First-principles data

With r2SCAN+rVV10 on rev-vdW-DF2 geometries, we obtain for an ordered monolayer of the carboxylic acid C12H24O3 (R-COOH → RCOO* + ½ H2, R = 11-hydroxyundecyl) on bare Co(0001) (3.81 molecules per nm², 1 per cell) (remark: not checked against measurements) a monolayer formation energy per molecule from the uncoated substrate and the vapor (negative values favorable) of -1.99 eV and a bare-substrate work function of 5.12 eV.

With r2SCAN+rVV10 on rev-vdW-DF2 geometries, we obtain for an ordered monolayer of the aminosilane C12H29NSi (O-H* + R-SiMe2(NMe2) → O-SiMe2R* + HNMe2, R = octyl) on 4H-SiC(0001) with one OH on every top-layer Si atom (surface density 3.05 molecules per nm², 1 in each cell) (remark: not checked against measurements; on the hexagonally stacked one of this polytype's two terraces) a monolayer formation energy per molecule from the uncoated substrate and the vapor (negative values favorable) of -0.73 eV.

With BEEF-vdW on rev-vdW-DF2 geometries, we obtain for an ordered monolayer of the carboxylic acid C7H6O2 (R-COOH → RCOO* + ½ H2, R = phenyl) on clean Ag(111) (surface density 3.47 molecules per nm², 1 in each cell) (remark: not checked against measurements) a monolayer formation energy per molecule from the uncoated substrate and the vapor (negative values favorable) of -0.31 eV and a bare-substrate work function of 4.63 eV.

With optB88-vdW on rev-vdW-DF2 geometries, we obtain for an ordered monolayer of the phosphonic acid C4H11O3P (R-PO(OH)2 → RPO3* + H2, R = butyl) on clean Au(111) (surface density 3.43 molecules per nm², 1 in each cell) (remark: not checked against measurements; without the herringbone reconstruction) a monolayer formation energy per molecule from the uncoated substrate and the vapor (negative values favorable) of 0.67 eV.

With rev-vdW-DF2, we obtain for an ordered monolayer of the thiol C10H5F17S (R-SH → RS* + ½ H2, R = 1H,1H,2H,2H-perfluorodecyl) on clean Rh(111) (surface density 2.3 molecules per nm², 1 in each cell) (remark: not checked against measurements) a monolayer formation energy per molecule from the uncoated substrate and the vapor (negative values favorable) of -2.57 eV, a reaction energy per unit area relative to the uncoated surface and gas-phase molecules (negative = favorable) of -5.9 eV/nm² and a bare-substrate work function of 5.46 eV.

Calculations on an ordered monolayer of the carboxylic acid C9H18O2 (R-COOH → RCOO* + ½ H2, R = octyl) on bare Pt(111) (5 molecules per nm², 1 per cell) with r2SCAN+rVV10 on rev-vdW-DF2 geometries (remark: not checked against measurements) yield a monolayer formation energy per molecule from the uncoated substrate and the vapor (negative values favorable) of -1.00 eV and a bare-substrate work function of 5.84 eV.

Calculations on an ordered monolayer of the phosphonic acid C11H26NO3P (R-PO(OH)2 → RPO3H* + H*, R = 11-aminoundecyl, H* on a surface anion) on bare monoclinic WO3(001) (1.84 molecules per nm², 1 per cell) with BEEF-vdW on rev-vdW-DF2 geometries (remark: not checked against measurements; protons moved, so the layer isn't quite the equation's product) yield a monolayer formation energy per molecule from the uncoated substrate and the vapor (negative values favorable) of -2.24 eV.

With BEEF-vdW on rev-vdW-DF2 geometries, we obtain for an ordered monolayer of the alkene C14H28 (Ge-H* + R-CH=CH2 → Ge-CH2CH2R*, R = dodecyl) on H/Ge(111) (1 ML, on-top sites) (surface density 4.81 molecules per nm², 2 in each cell) (remark: not checked against measurements) a monolayer formation energy per molecule from the uncoated substrate and the vapor (negative values favorable) of -1.83 eV.

With BEEF-vdW on rev-vdW-DF2 geometries, we obtain for an ordered monolayer of the phosphonic acid C11H25O3P (R-PO(OH)2 → RPO3H* + H*, R = undecyl, H* on a surface anion) on bare rutile TiO2(110) (2.61 molecules per nm², 1 per cell) (remark: not checked against measurements; sensitive to the slab's thickness) a monolayer formation energy per molecule from the uncoated substrate and the vapor (negative values favorable) of -2.60 eV.

Calculations on an ordered monolayer of the carboxylic acid C12H22O2 (R-COOH → RCOO* + ½ H2, R = undec-10-enyl) on clean Ir(111) (surface density 5.24 molecules per nm², 1 in each cell) with r2SCAN+rVV10 on rev-vdW-DF2 geometries (remark: not checked against measurements; a thicker slab probably binds a little more strongly) yield a monolayer formation energy per molecule from the uncoated substrate and the vapor (negative values favorable) of -1.73 eV.

With r2SCAN+rVV10 on rev-vdW-DF2 geometries, we obtain for an ordered monolayer of the carboxylic acid C3H6O2 (R-COOH → RCOO* + H*, R = ethyl, H* on a surface anion) on pristine (10$\bar{1}$0) face of AlN (surface density 2.59 molecules per nm², 2 in each cell) (remark: not checked against measurements) a monolayer formation energy per molecule from the uncoated substrate and the vapor (negative values favorable) of -4.95 eV.

With r2SCAN+rVV10 on rev-vdW-DF2 geometries, we obtain for an ordered monolayer of the phosphonic acid C10H6F17O3P (R-PO(OH)2 → RPO3H* + H*, R = 1H,1H,2H,2H-perfluorodecyl, H* on a surface anion) on bare wurtzite ZnO(10-10) (2.39 molecules per nm², 2 per cell) (remark: not checked against measurements) a monolayer formation energy per molecule from the uncoated substrate and the vapor (negative values favorable) of -4.35 eV.